OsK2O2BrCl3 (Fmm2, no. 42); HSE06; highest Gamma-point phonon wavenumber of the calculated cell 1002 cm^-1
lutetium tantalum selenide LuTaSe4 (P2/c, no. 13); BEEF-vdW; mean atomic volume 25.3 A^3/atom
Gd-Sn-Al compound GdSnAl3 (I4mm, no. 107); HSE06 (remark: without LO-TO splitting); highest-frequency Γ mode without LO–TO splitting 344 cm^-1
Ga3BAs4 (R3m, no. 160); PET-OMat-S (machine-learned potential); mean atomic volume 21.3 A^3/atom